| Formula | Symmetry | System | Theory | Remark | Result |
|---|---|---|---|---|---|
| Nb3B4 | Immm | - | HSE12s | - | D(E) averaged from about 0.2 eV below to about 0.2 eV above E_F 0.240 states/eV per atom |
| Mg2Hf2AsP3 | Pm | at 1.5 GPa | r²SCAN | - | D(E) averaged from about 0.2 eV below to about 0.2 eV above E_F 0.133 states/eV per atom |
| Ni2HfGe2 | I4/mmm | - | AM05 | - | D(E) averaged from about 0.2 eV below to about 0.2 eV above E_F 0.570 states/eV per atom |
| Li2AuGe | F-43m | - | r²SCAN | - | D(E) averaged from about 0.2 eV below to about 0.2 eV above E_F 0.251 states/eV per atom; Fermi velocity averaged over the Fermi surface 9.975 10⁵ m/s; direction-averaged Drude plasma frequency 6.838 eV; direction-averaged ρλ 11.03 10⁻¹⁶ Ω m² |
| LaPtGe3 | I4mm | - | AM05 | - | D(E) averaged from about 0.2 eV below to about 0.2 eV above E_F 0.275 states/eV per atom |
| Zr2CuAs4 | P-4m2 | -0.75% biaxial strain in the (001) plane | HISS | - | D(E) averaged from about 0.2 eV below to about 0.2 eV above E_F 0.140 states/eV per atom; total energy per atom referenced to zero strain 1.389 meV atom⁻¹; mean in-plane stress σ_∥ (positive = tensile) -1.730 GPa |
| RuPt2AgAl2 | P-4m2 | - | optB86b-vdW | - | D(E) averaged from about 0.2 eV below to about 0.2 eV above E_F 0.712 states/eV per atom |
| Al3BN2P2 | P3m1 | - | r2SCAN+D3(BJ) | - | D(E) averaged from about 0.2 eV below to about 0.2 eV above E_F 0.035 states/eV per atom |
| Ba2Rh | Fm-3m | - | optPBE-vdW | - | D(E) averaged from about 0.2 eV below to about 0.2 eV above E_F 0.891 states/eV per atom; Fermi velocity averaged over the Fermi surface 3.501 10⁵ m/s |
| Hg4SnS4Te | R3m | - | r²SCAN | - | D(E) averaged from about 0.2 eV below to about 0.2 eV above E_F 0.224 states/eV per atom |
| Pt2B | P6_3/mmc | +2.25% biaxial strain in the (0001) plane, other dimensions held | r²SCAN | - | D(E) averaged from about 0.2 eV below to about 0.2 eV above E_F 0.529 states/eV per atom; total energy per atom referenced to zero strain 18.17 meV atom⁻¹; mean in-plane stress σ_∥ (positive = tensile) 9.599 GPa |
| InGa4AsSb4 | R3m | - | HSE | - | D(E) averaged from about 0.2 eV below to about 0.2 eV above E_F 0.026 states/eV per atom |
| V5Pb | Cmmm | - | GGA-PBEsol | - | D(E) averaged from about 0.2 eV below to about 0.2 eV above E_F 0.915 states/eV per atom; Hill shear modulus 71.99 GPa; E_Hill 189.6 GPa; Poisson's ratio (Voigt–Reuss–Hill average) 0.317; longitudinal acoustic velocity (polycrystalline average) 5.527 km s⁻¹; transverse elastic wave velocity in the polycrystal 2.860 km s⁻¹ |
| Pt2Al | Cmc2_1 | - | r2SCAN+rVV10 | - | D(E) averaged from about 0.2 eV below to about 0.2 eV above E_F 0.457 states/eV per atom |
| Au4SiP | R-3m | - | HSE | - | D(E) averaged from about 0.2 eV below to about 0.2 eV above E_F 0.325 states/eV per atom; Hill shear modulus 28.26 GPa; E_Hill 78.61 GPa; elastic stiffness coefficient c11 156.2 GPa; elastic stiffness coefficient c12 100.6 GPa; elastic stiffness coefficient c13 101.7 GPa |
| Na2PtP2 | Cmcm | - | LDA | - | D(E) averaged from about 0.2 eV below to about 0.2 eV above E_F 0.170 states/eV per atom |
| Co8N | Fm-3m | +3% shear strain between [001] and [110] | GGA-PBEsol | - | D(E) averaged from about 0.2 eV below to about 0.2 eV above E_F 1.117 states/eV per atom; degree of spin polarisation around E_F -54.04 %; largest local spin magnetic moment μ_spin 1.915 μ_B; total energy per atom referenced to zero strain 3.663 meV atom⁻¹; shear stress 3.970 GPa |
| Au4ZnGe2 | P4/mmm | - | r²SCAN | - | D(E) averaged from about 0.2 eV below to about 0.2 eV above E_F 0.238 states/eV per atom |
| Co2VSi2 | I4/mmm | - | LDA (VWN) | - | D(E) averaged from about 0.2 eV below to about 0.2 eV above E_F 0.728 states/eV per atom |
| Mo4Si2CN | P-3m1 | on the lattice of Ti4Si2CN | LDA | - | D(E) averaged from about 0.2 eV below to about 0.2 eV above E_F 0.870 states/eV per atom |
| Al5P3NSb | R3m | - | HSE | - | D(E) averaged from about 0.2 eV below to about 0.2 eV above E_F 0.070 states/eV per atom |
| YPt5Te | P4/mmm | - | GGA-PBEsol | - | D(E) averaged from about 0.2 eV below to about 0.2 eV above E_F 0.452 states/eV per atom; Hill shear modulus 44.60 GPa; E_Hill 123.2 GPa; elastic stiffness coefficient c11 220.4 GPa; elastic stiffness coefficient c12 163.8 GPa; elastic stiffness coefficient c13 145.2 GPa |
| WMo2 | P4/nmm | - | LDA | doubtful | D(E) averaged from about 0.2 eV below to about 0.2 eV above E_F 0.578 states/eV per atom |
| Ga2Al2N3P | P3m1 | +1.6% biaxial strain in the (0001) plane, other dimensions held | HSE | - | D(E) averaged from about 0.2 eV below to about 0.2 eV above E_F 0.019 states/eV per atom; total energy per atom referenced to zero strain 7.442 meV atom⁻¹; mean in-plane stress σ_∥ (positive = tensile) 5.666 GPa |
| YCuBC | P4/nmm | - | HSE | - | D(E) averaged from about 0.2 eV below to about 0.2 eV above E_F 0.211 states/eV per atom; Hill shear modulus 83.11 GPa; E_Hill 206.9 GPa; elastic stiffness coefficient c11 244.9 GPa; elastic stiffness coefficient c12 89.28 GPa; elastic stiffness coefficient c13 75.68 GPa |
| CdSnZn2Te4 | C2/m | +3% biaxial strain in the (010) plane, other dimensions held | HSE | - | D(E) averaged from about 0.2 eV below to about 0.2 eV above E_F 0.122 states/eV per atom; total energy per atom referenced to zero strain 16.86 meV atom⁻¹; mean in-plane stress σ_∥ (positive = tensile) 3.125 GPa |
| MoGe | P4/nmm | - | HSE | - | D(E) averaged from about 0.2 eV below to about 0.2 eV above E_F 0.205 states/eV per atom; Fermi velocity averaged over the Fermi surface 5.806 10⁵ m/s |
| vanadium disilicide | Cmcm | - | HSEsol | - | D(E) averaged from about 0.2 eV below to about 0.2 eV above E_F 0.293 states/eV per atom |
| Ti | P6/mmm | -1.5% uniaxial strain along [0001] | LDA | - | D(E) averaged from about 0.2 eV below to about 0.2 eV above E_F 1.037 states/eV per atom; Fermi velocity averaged over the Fermi surface 2.144 10⁵ m/s; total energy per atom referenced to zero strain 2.820 meV atom⁻¹; uniaxial stress (tension positive) -3.671 GPa |
| InCu2Sn4 | R-3m | - | optB86b-vdW | - | D(E) averaged from about 0.2 eV below to about 0.2 eV above E_F 0.393 states/eV per atom |
| NbTiAl | Imma | on the lattice of NbVAl | HSE | - | D(E) averaged from about 0.2 eV below to about 0.2 eV above E_F 0.672 states/eV per atom |
| Zr2Hf2CoIrSi4 | C222 | - | LDA | - | D(E) averaged from about 0.2 eV below to about 0.2 eV above E_F 0.747 states/eV per atom; degree of spin polarisation around E_F -2.17 %; largest local spin magnetic moment μ_spin 0.609 μ_B |